## CHOH/Ru(10-15) precovered with dmpd at a density of 1.2 nm⁻², 1.69 nm² cell, dmpd: 2,4-dimethylpentadienyl
RPBE//rev-vdW-DF2 results
remark: the same calculation in rev-vdW-DF2 missed its lab check on clean surfaces
formation energy (against CH4(g), H2O(g) and H2(g)): 1.50 eV